Relaxed structures from a DFT study of these cases:
- the reaction Mg* + dmpe(g) → Mg(dmpe)* (dmpe = 1,2-bis(dimethylphosphino)ethane) at a top Mg atom (originally bonded to 5 Cl) on MgCl2(10-14)
- the reaction Mg(dmpe)* + 2 Cl* → Mg vacancy + MgCl2(dmpe)(g) (dmpe = 1,2-bis(dimethylphosphino)ethane) at a top Mg atom (originally bonded to 5 Cl) on MgCl2(10-14)
- the reaction Mg* + 2 Cl* → Mg vacancy + MgCl2(g) at a top Mg atom (originally bonded to 5 Cl) on MgCl2(10-14)
- the reaction Mg* + 2 Cl* + dmpe(g) → Mg vacancy + MgCl2(dmpe)(g) (dmpe = 1,2-bis(dimethylphosphino)ethane) at a top Mg atom (originally bonded to 5 Cl) on MgCl2(10-14)
- the etch reaction MgCl2(s) + dmpe(g) → MgCl2(dmpe)(g) (dmpe = 1,2-bis(dimethylphosphino)ethane) of bulk MgCl2 (R-3m)
- a top Mg atom (originally bonded to 5 Cl) carrying 1 dmpe (dmpe = 1,2-bis(dimethylphosphino)ethane) on MgCl2(10-14)

They can include metastable forms and reference structures, such as a clean host or a free molecule. Learned potentials proposed many of the starting structures, and made any amorphous part.

A slab (C6Cl48H16Mg24P2), relaxed in r2SCAN+rVV10 with the first 18 atoms held:
96
Lattice="13.0282 0 0 -5.1109 11.9838 0 0 0 27.5" pbc="T T F"
Cl 9.892 1.832 6.002
Cl 6.869 3.83 6.003
Cl 3.846 5.826 6.003
Cl 0.823 7.823 6.002
Cl -2.2 9.82 6
Cl 7.805 11.818 6
Cl 5.068 1.102 6.438
Cl 2.045 3.099 6.439
Cl -0.978 5.096 6.438
Cl 9.027 7.093 6.437
Cl 6.004 9.091 6.437
Cl 2.981 11.088 6.437
Mg 7.574 1.609 6.532
Mg 4.551 3.606 6.533
Mg 1.528 5.603 6.533
Mg -1.496 7.6 6.531
Mg 8.51 9.597 6.531
Mg 5.486 11.595 6.531
Mg 4.969 0.948 8.92
Mg 1.933 2.934 8.918
Mg -1.096 4.92 8.923
Mg 8.915 6.917 8.924
Mg 5.892 8.922 8.914
Mg 2.876 10.934 8.919
Cl 2.518 0.512 8.96
Cl 7.437 1.401 8.963
Cl -0.52 2.501 8.977
Cl 4.411 3.393 8.96
Cl 9.479 4.492 8.996
Cl 1.38 5.383 8.955
Cl 6.462 6.494 8.976
Cl -1.643 7.376 8.956
Cl 3.435 8.508 8.961
Cl 8.365 9.373 8.954
Cl 0.422 10.505 8.968
Cl 5.344 11.381 8.957
Cl 4.901 0.846 11.435
Cl 1.877 2.837 11.43
Cl -1.137 4.837 11.431
Cl 3.905 5.972 11.425
Cl 8.857 6.841 11.437
Cl 0.894 7.959 11.447
Cl 5.825 8.838 11.42
Cl 2.808 10.832 11.436
Cl 7.922 11.931 11.411
Mg 2.461 0.424 11.466
Mg -0.589 2.408 11.498
Mg 9.42 4.389 11.517
Mg 6.403 6.403 11.488
Mg 3.378 8.421 11.471
Cl -2.107 9.941 11.454
Mg 0.365 10.419 11.477
Cl 9.999 1.957 11.573
Cl 6.954 3.991 11.619
Mg 3.755 5.752 13.829
Mg 7.766 11.713 13.81
Mg 0.751 7.746 13.86
Mg -2.243 9.745 13.87
Cl 2.359 0.24 13.962
Cl -0.576 2.207 13.98
Cl 9.445 4.326 13.974
Cl 6.209 6.398 13.961
Cl 3.234 8.259 13.972
Cl 0.25 10.242 13.98
Mg 9.861 1.799 14.103
Mg 6.888 3.852 14.161
Cl 7.466 1.521 14.287
Cl 5.458 11.433 14.288
Cl 4.471 3.579 14.438
Cl 1.444 5.535 14.443
Cl -1.554 7.533 14.486
Cl 8.482 9.52 14.492
H 7.803 6.969 16.302
H 9.283 6.032 16.359
P 7.313 4.638 16.672
P 10.033 1.847 16.754
C 8.309 6.16 16.83
H 12.114 0.639 16.907
H 5.274 5.9 16.914
H -0.653 2.375 17.097
H 4.425 11.506 17.071
H 8.068 0.485 17.152
C 11.725 1.545 17.374
C 9.11 0.444 17.469
H 10.105 4.127 17.535
H 5.079 4.262 17.539
C 5.755 5.116 17.5
C 9.545 3.245 17.858
H 8.439 6.438 17.88
H 7.457 2.636 18.012
C 8.048 3.556 17.976
H 11.736 1.416 18.459
H 5.938 5.491 18.509
H 9.171 0.437 18.56
H 9.923 2.986 18.853
H 7.876 4.073 18.926

A slab (C6Cl48H16Mg24P2), relaxed in r2SCAN+rVV10 with the first 18 atoms held:
96
Lattice="13.0282 0 0 -5.1109 11.9838 0 0 0 27.5" pbc="T T F"
Cl 9.892 1.832 6.002
Cl 6.869 3.83 6.003
Cl 3.846 5.826 6.003
Cl 0.823 7.823 6.002
Cl -2.2 9.82 6
Cl 7.805 11.818 6
Cl 5.068 1.102 6.438
Cl 2.045 3.099 6.439
Cl -0.978 5.096 6.438
Cl 9.027 7.093 6.437
Cl 6.004 9.091 6.437
Cl 2.981 11.088 6.437
Mg 7.574 1.609 6.532
Mg 4.551 3.606 6.533
Mg 1.528 5.603 6.533
Mg -1.496 7.6 6.531
Mg 8.51 9.597 6.531
Mg 5.486 11.595 6.531
Mg 4.953 0.928 8.909
Mg 1.922 2.925 8.927
Mg -1.094 4.918 8.927
Mg 8.924 6.927 8.92
Mg 5.903 8.943 8.916
Mg 2.879 10.929 8.916
Cl 2.49 0.501 8.971
Cl 7.43 1.39 8.957
Cl -0.526 2.492 9.01
Cl 4.396 3.38 8.956
Cl 9.487 4.502 8.984
Cl 1.377 5.377 8.959
Cl 6.466 6.52 8.955
Cl -1.638 7.377 8.956
Cl 3.45 8.504 8.962
Cl 8.372 9.387 8.96
Cl 0.427 10.488 8.957
Cl 5.35 11.388 8.962
Cl 4.899 0.831 11.405
Cl 1.875 2.839 11.445
Cl 6.931 3.996 11.38
Cl -1.158 4.848 11.445
Cl 3.921 5.958 11.446
Cl 8.857 6.837 11.439
Cl 0.923 7.938 11.441
Cl 5.834 8.841 11.433
Cl -2.091 9.919 11.437
Cl 2.813 10.823 11.429
Mg 2.435 0.404 11.477
Mg -0.597 2.399 11.539
Mg 9.426 4.399 11.512
Mg 6.406 6.436 11.459
Mg 3.392 8.417 11.469
Mg 0.37 10.403 11.468
Cl 9.974 1.977 11.564
Cl 7.92 11.958 11.661
Mg 6.766 3.738 13.769
Mg -2.215 9.715 13.849
Cl 2.544 0.241 13.936
Mg 3.8 5.762 13.863
Cl 6.274 6.26 13.948
Mg 0.78 7.718 13.851
Cl -0.712 2.408 14.009
Cl 9.199 4.29 14.016
Cl 3.275 8.244 13.975
Cl 0.292 10.203 13.975
Cl 7.371 1.464 14.051
Mg 9.808 1.752 14.087
Mg 7.868 11.874 14.22
Cl 5.486 11.449 14.316
Cl -1.524 7.487 14.422
Cl 4.49 3.553 14.494
Cl 1.496 5.515 14.478
Cl 8.565 9.559 14.578
H 1.701 2.793 16.032
H 2.837 1.512 16.436
P 0.534 0.781 16.682
P 9.555 1.674 16.744
C 1.903 1.984 16.737
H 3.246 11.569 16.714
H 7.251 0.947 16.867
H -0.907 2.648 16.978
C 8.202 0.544 17.212
H 8.256 3.641 17.261
H 5.925 11.906 17.351
H -3.232 10.955 17.54
C 12.256 1.73 17.558
H 9.963 3.918 17.576
C 10.94 0.952 17.711
H 2.01 2.399 17.743
C 9.157 3.191 17.682
C -4.081 11.522 17.927
H 8.133 10.816 18.092
H 8.174 0.397 18.294
H -0.38 2.033 18.533
H 8.99 2.981 18.74
H 10.637 0.893 18.76
H 1.309 0.006 18.874

A molecule (C6Cl2H16MgP2), relaxed in r2SCAN+rVV10:
27
C6Cl2H16MgP2
Mg -0.542 -1.573 -1.629
Cl -0.602 -1.16 -3.825
Cl -0.865 -3.237 -0.115
P -1.686 0.348 -0.217
C -2.612 1.775 -0.873
C -2.743 -0.261 1.138
C -0.293 1.159 0.683
C 0.786 0.156 1.105
P 1.572 -0.667 -0.346
C 2.669 -1.885 0.447
C 2.726 0.607 -0.964
H -3.547 1.424 -1.308
H -2.033 2.251 -1.664
H -2.833 2.506 -0.092
H -3 0.537 1.838
H -2.226 -1.068 1.656
H -3.656 -0.681 0.715
H -0.684 1.698 1.552
H 0.128 1.911 0.008
H 0.351 -0.645 1.71
H 1.554 0.644 1.713
H 3.3 -1.423 1.209
H 2.05 -2.662 0.895
H 3.302 -2.348 -0.31
H 2.17 1.448 -1.377
H 3.392 0.965 -0.176
H 3.322 0.182 -1.772
